DFT results

Task: estimate the r2SCAN+rVV10 result for Rb<sub>2</sub>Tl<sub>2</sub>GeO<sub>4</sub> (No. 11).
Answer: volume 20.1 Å³ per atom

Task: estimate the r2SCAN+rVV10 result for Na2CeSb2Se6 (C2/m).
Answer: volume 27.7 Å³ per atom